Simulation summary

Task: estimate the DFT-r2SCAN result for an O atom (neighbours Ga at 1.85 Å (which has 4 O), Zn at 1.97 Å (4 O), Ga at 2.09 Å (5 O), Zn at 2.11 Å (6 O); 2.4 Å from the defect) at interstitial H (charge 0; as H on metal; nearest metals Zn at 1.7 Å, Ga at 2.2 Å, Zn at 2.8 Å, Ga at 2.8 Å and Ga at 3.0 Å) in amorphous InGaZnO4 (remark: a learned potential made the glass; this form is never the stable one in HSE06).
Answer: isotropic ¹⁷O hyperfine coupling -26.3 MHz, principal ¹⁷O hyperfine value (smallest in size) -15.3 MHz, principal ¹⁷O hyperfine value (middle in size) -15.5 MHz and principal ¹⁷O hyperfine value (largest in size) -48.2 MHz